Formula, Space group, Case, Functional, Remark, Result
MgGeN2, R-3m, "+1.6% [0001] uniaxial strain, lateral dimensions fixed", PBEsol, -, mean NN distance 2.088 Å; minimum first-shell distance around N 2.046 Å; maximum first-shell bond length around nitrogen 2.216 Å
TiAgIr2, P4/mmm, with the lattice vectors of TiAgAl2, PBEsol, -, "mean NN distance 2.782 Å; ⟨d_NN⟩ (Ir site, 12-fold coordination) 2.814 Å"
HfTiB2, P4/mmm, on the lattice of HfTiC2, PBEsol, -, "mean NN distance 2.228 Å; ⟨d_NN⟩ (B site, 6-fold coordination) 2.234 Å"
NbIr3, Pm-3m, with the lattice vectors of HfIr3, PBEsol, -, "mean NN distance 2.774 Å; ⟨d_NN⟩ (Nb site, 12-fold coordination) 2.774 Å"
L12 ScGa3, Pm-3m, "-2.25% biaxial strain in the (111) plane, other dimensions held", PBEsol, -, mean NN distance 2.800 Å; minimum first-shell distance around Sc 2.800 Å; maximum first-shell bond length around scandium 2.844 Å
Ti2AlC MAX phase, P63/mmc, "+3% biaxial strain in the (0001) plane, other dimensions held", PBEsol, -, mean NN distance 2.323 Å; minimum first-shell distance around Al 2.917 Å; maximum first-shell bond length around aluminum 3.129 Å
MgCNi3, Pm-3m, "-3% equibiaxial strain in (001), other strain components zero", PBEsol, -, mean NN distance 1.992 Å; minimum first-shell distance around C 1.829 Å; maximum first-shell bond length around carbon 1.886 Å
Ti2Fe, I4/mcm, with the lattice vectors of Zr2Fe, PBEsol, -, "mean NN distance 2.657 Å; ⟨d_NN⟩ (Ti site, 4-fold coordination) 2.657 Å"
TiNiGe, F-43m, with the lattice vectors of TiNiSn, PBEsol, -, "mean NN distance 2.542 Å; ⟨d_NN⟩ (Ge site, 4-fold coordination) 2.542 Å"
D022 NbPd3, I4/mmm, sheared by +1.2% between the [001] and [110] axes, PBEsol, -, mean NN distance 2.741 Å; minimum first-shell distance around Pd 2.740 Å; maximum first-shell bond length around palladium 2.791 Å
ZrHf3C4, Pmmm, with the lattice vectors of ZrTa3C4, r²SCAN, -, "mean NN distance 2.255 Å; ⟨d_NN⟩ (Hf site, 6-fold coordination) 2.258 Å"
HfAl3, Pm-3m, with the lattice vectors of HfIr3, PBEsol, -, "mean NN distance 2.774 Å; ⟨d_NN⟩ (Al site, 12-fold coordination) 2.774 Å"
ZrNi2Al, Fm-3m, on the lattice of ZrNi2Ga, PBEsol, -, "mean NN distance 2.612 Å; ⟨d_NN⟩ (Al site, 8-fold coordination) 2.612 Å"
Cu2PdH2, I4/mmm, with the lattice vectors of Li2PdH2, PBEsol, -, "mean NN distance 1.719 Å; ⟨d_NN⟩ (Cu site, 5-fold coordination) 2.075 Å"
MgRu2, Fd-3m, with the lattice vectors of MgCu2, PBEsol, -, "mean NN distance 2.593 Å; ⟨d_NN⟩ (Ru site, 6-fold coordination) 2.452 Å"
α-Sn, -, "-3% equibiaxial strain in (001), other strain components zero", r²SCAN, -, mean NN distance 2.787 Å; minimum first-shell distance around Sn 2.787 Å; maximum first-shell bond length around tin 2.787 Å
HfNbC2, P4/mmm, with the lattice vectors of TaNbC2, PBEsol, -, "mean NN distance 2.216 Å; ⟨d_NN⟩ (Hf site, 6-fold coordination) 2.222 Å"
SrGaGeH, P3m1, -, r²SCAN, doubtful, mean NN distance 2.112 Å
TiTaGe2, P4mm, on the lattice of TiMoGe2, PBEsol, -, "mean NN distance 2.660 Å; ⟨d_NN⟩ (Ta site, 10-fold coordination) 2.720 Å"
WNi, Pm-3m, on the lattice of WMo, PBEsol, -, "mean NN distance 2.721 Å; ⟨d_NN⟩ (Ni site, 8-fold coordination) 2.721 Å"
AlSb, F-43m, "+4.5% biaxial strain in the (001) plane, other dimensions held", PBEsol, -, mean NN distance 2.746 Å; minimum first-shell distance around Al 2.746 Å; maximum first-shell bond length around aluminum 2.746 Å
rutile IrO2, -, "+2.4% equibiaxial strain in (001), other strain components zero", PBEsol, -, mean NN distance 1.992 Å; minimum first-shell distance around Ir 1.992 Å; maximum first-shell bond length around iridium 2.010 Å
SnSb, Fm-3m, with the lattice vectors of SnAs, PBEsol, -, "mean NN distance 2.856 Å; ⟨d_NN⟩ (Sb site, 6-fold coordination) 2.856 Å"
LiNO3, R-3c, "+2.4% equibiaxial strain in (0001), other strain components zero", PBEsol, -, mean NN distance 1.446 Å; minimum first-shell distance around O 1.262 Å; maximum first-shell bond length around oxygen 1.262 Å